We ran LAK on r2SCAN geometries on an O atom (bonded to 1 In and 2 Ga; 3.09 Å from the defect) at interstitial H (charge +1; as a hydroxyl; nearest metals Ga at 2.5 Å, Ga at 2.6 Å, In at 2.8 Å, Ga at 2.8 Å and Ga at 2.8 Å) in amorphous In-Ga oxide (In:Ga = 1:5) (remark: such values missed their lab check; a learned potential made the glass; includes a lasting rearrangement of the glass) and found that its quadrupole coupling C_Q of ¹⁷O is 5.57 MHz.
We ran harmonic transition-state theory on optB88-vdW//rev-vdW-DF2 on the reaction MoH2(EtCp)2* → MoH2(EtCp)* + (EtCp)* on Mo(110) precovered with 9.1 CO per nm² (supercell area of 1.75 nm²) (remark: the same calculation in rev-vdW-DF2 missed its lab check on clean surfaces' barriers; the barrier may be far too high, as the path may not begin at the reactant's lowest pose; the barrier may be far too high, as the top wasn't joined to the reactant; no saddle, as the path falls straight to the products; may be too fast, as any rise to the separated fragments isn't counted) and found that its log10 of the reaction probability per collision from the gas (300 °C, if the layer doesn't block it) is 0.0.
When the gas-phase dissociative ionization e⁻ + SiF4(NHMe2) → SiF3(NHMe2)⁺ + F + 2 e⁻ is calculated with CCSD(T)//ωB97X-D3(BJ) (remark: not checked against measurements), the thermochemical threshold energy at 0 K is 11.85 eV.
We ran RPBE ΔSCF on r2SCAN+rVV10 geometries on a surface Pt atom (bonded to O and 9 Pt, and to C of the adsorbate; 0.9 Å below the adsorbate-free surface's top heavy atom) beside the adsorbed product of the step Ru(dmbd)(CO)3 → C9H9O3Ru* + H* (Ru(dmbd)(CO)3 dissociates at a C-H bond of one of the diene's methyls; dmbd = 2,3-dimethylbutadiene) on (2×2) phase of fcc-site O on Pt(111) at 1/4 ML coverage (θ = 0.94 nm⁻²) (remark: its lab check passed, but had no case like this; the program warned about the relaxation's electronic state; the product may have lower forms) and found that its core-level Pt 4f7/2 binding energy (from the Fermi level, calibrated to one measured line) is 71.75 eV and its core-level Pt 4f7/2 binding-energy shift (relative to the substrate's own line) is 0.69 eV.
When V_O–Be_Ga in β-Ga2O3 (charge +1, at a 4-fold site of Ga and a 3-fold site of O, Cs symmetry, atom: the defect's Be, with 3 O as neighbours) is calculated with r2SCAN meta-GGA, the on-site force constant (stiffest axis, with all other atoms held) is 22.2 eV/Å², the on-site force constant (middle axis, with all other atoms held) is 20.7 eV/Å² and the on-site force constant (softest axis, with all other atoms held) is 7.59 eV/Å².
We ran r2SCAN meta-GGA on a vacancy of O in rhombohedral LaAlO3 [R-3c] (net spin 1 μB at charge +1 and 0 μB at charge 0) (remark: such values missed their lab check) and found that its relaxation energy (charge +1, from the geometry of charge 0) is 0.99 eV, its Huang Rhys factor (charge +1, from the geometry of charge 0) is 22, its effective phonon energy (charge +1, along the +1/0 configuration coordinate) is 38 meV, its relaxation energy (charge 0, from the geometry of charge +1) is 0.92 eV, its Huang Rhys factor (charge 0, from the geometry of charge +1) is 20 and its effective phonon energy (charge 0, along the +1/0 configuration coordinate) is 37 meV.
When an O atom (neighbours Ga at 1.86 Å (which has 4 O), Ga at 1.87 Å (4 O), Ga at 1.91 Å (4 O)) in a-GaZnO (Ga:Zn = 2:1) (pristine, quenched model 7, 1 eV broadening, energies calibrated against the measured ZnO peak) is calculated with r2SCAN with half a core hole (remark: not checked against measurements; a learned potential made the glass), the peak cross-section of the O K-edge absorption (1st of 2 peaks) is 1.29 Mb and the peak cross-section of the O K-edge absorption (2nd of 2 peaks) is 0.67 Mb.
We ran LAK on r2SCAN geometries on an In atom (with a share of the trapped electrons; neighbours O at 2.13, 2.16, 2.20 and 2.43 Å; nearest metal Zn at 2.80 Å; 2.62 Å from the defect) at interstitial H (charge -1; as a hydroxyl; nearest metals Zn at 2.3 Å, Zn at 2.4 Å, Ga at 2.6 Å, In at 2.6 Å and In at 3.0 Å) in amorphous mixed oxide of indium, gallium and zinc in the atomic proportions 1:3:2 (remark: such values missed their lab check, which had only other elements; a learned potential made the glass; metals trap two of the electrons, and in HSE06 such forms are almost never as stable as charge +1) and found that its quadrupole coupling C_Q of ¹¹⁵In is -205 MHz and its field-gradient asymmetry η is 0.78.
When aqueous [Ga(C8H4O4)(H2O)4]⁺ (octahedral, singlet, ligand bound by 2 carboxyl O; ligand, in any protonation state: phthalate) is calculated with ωB97M-V/SMD//B3LYP-D4 with no outer waters, the HOMO energy is -9.551 eV, the LUMO energy (may be a diffuse state) is 0.351 eV, the continuum solvation energy is -518.7 kJ/mol and the dipole moment (about the center of mass) is 25.94 D.
We ran transition-state theory with Eckart tunneling on ωB97M-V//ωB97X-D3(BJ) on the gas-phase abstraction Ga(CH3)3 + CF3 → Ga(CH2)(CH3)2 + CHF3 and found that its log10 of the reaction probability per collision (100 °C, high-pressure limit) is -7.5, its log10 of the reaction probability per collision (200 °C, high-pressure limit) is -7.0, its log10 of the reaction probability per collision (300 °C, high-pressure limit) is -6.5 and its log10 of the reaction probability per collision (400 °C, high-pressure limit) is -6.1.
We ran ωB97M-V//r2SCAN+rVV10 on the etch step (*NH)(*O)2SiF + H2O(g) → (*O)2SiF(OH)···*NH2 (H2O adding across the Si-N back bond; NH in place of one of the site's O neighbours) on hydroxylated α-cristobalite SiO2(101) with 4.9 single silanols per nm² (1.63 nm² supercell) (remark: not checked against measurements) and found that its adsorption energy before reaction (negative if bound) is -0.62 eV and its reaction energy (from the separated reactants to the product) is -0.15 eV.
We ran r2SCAN meta-GGA on an In atom (bonded to 6 O at 2.04 to 2.53 Å) in amorphous In-Ga-Zn oxide (In:Ga:Zn = 10:1:1) (defect-free, quenched sample 5) (remark: such values missed their lab check, which had only other elements; a learned potential made the glass) and found that its quadrupole coupling C_Q of ¹¹⁵In is -314 MHz and its field-gradient asymmetry η is 0.66.